Formula; Space group; Case; Method; ¹³C isotropic hyperfine parameter a_iso [MHz]; Dipolar part of the ¹³C hyperfine interaction, (A∥ − A_iso)/2 [MHz]; Voronoi spin population of the atom [electrons]
4H-SiC; P63mc; Sc on Si's site next to interstitial C, 4H polytype, charge -2, spin 1/2, on the quasi-cubic site of Si, about Cs symmetry, nucleus: C with 4 Si at 1.86 to 1.94 Å, 2.69 Å from the atom with the most spin, mean of 2 alike; DD-PBE0 on HSE06 geometries; 37.6; 2.83; 0.033